Computed values

Zn6MgS7 [R3m]
functional: r²SCAN
remark: doubtful
lattice thermal conductivity along the c axis at 300 K: 16.46 W/(m K)

K2Cs2OI2 [I4/mmm]
functional: r2SCAN+D3(BJ)
mean electron effective mass: 0.36 m_e

Pd4PtNiMg6 [I4/mmm]
functional: PBEsol
lowest optical phonon at the zone centre (negative if imaginary): 82.79 cm⁻¹

La2YScO8 [Cm]
functional: LC-ωPBE+SOC
volume: 13.5 Å³/atom

RaBaSe2 [P4/mmm], 1 + 1 superlattice
functional: PBEsol
bulk modulus: 39 GPa

AlGaHgTe2SSe [P1]
functional: PBEsol
longitudinal speed of sound in a polycrystal: 3.235 km/s
transverse speed of sound in a polycrystal: 1.826 km/s
elastic Debye temperature: 200.0 K

CoInSi [P21/m]
functional: MACE-MPA-0 (machine-learned potential)
bulk modulus: 101 GPa

PtNi5 [P-6m2], +1.5% biaxial strain in the (0001) plane, other dimensions held
functional: PET-OMat-S (machine-learned potential)
lowest optical phonon at the zone centre (negative if imaginary): 49.49 cm⁻¹